DFT results

r2SCAN run on RhZn2 (space group I4/mmm, tetragonal) finished: states at Fermi level = 0.243 per eV per atom
r2SCAN run on YAgSn2 (space group P4/mmm, tetragonal) finished: states at Fermi level = 0.413 per eV per atom
r2SCAN+rVV10 run on YIrC (space group P42/mmc, tetragonal) finished: states at Fermi level = 0.399 per eV per atom
r2SCAN run on Th2SbO3 (space group I4/mmm) finished: states at Fermi level = 0.08 per eV per atom